With vdW-DF2, we obtain for Cs3 F1 O4 Se1 (I4/mcm, No. 140) (remark: doubtful: it includes the strain energy of another functional's geometry) an E_f of -1.8 eV/atom.

With r²SCAN+rVV10, we obtain for Rh7Ag (Fm-3m) an E_f of 0.2 eV/atom.

With SCAN, we obtain for Au2 In4 Pd1 (R-3m, No. 166) (remark: doubtful: it includes the strain energy of another functional's geometry) an E_f of -0.4 eV/atom.

With DFT (PBEsol), we obtain for C4 Cr4 Lu1 (I4/m, No. 87) an E_f of -0.3 eV/atom.